Simulation summary

near-interface N vacancy in SiO2/GaN(1-100), 6.2 Å into the GaN from interface 2, at a site bonded to 4 Ga | HSE06 (remark: one site in one model) | total spin magnetic moment (q = 0) 1 μB | minimum gallium–gallium separation across the vacancy in the 0 charge state 2.93 angstrom | largest Hirshfeld atomic magnetic moment, on Ga, in charge state 0 0.18 μB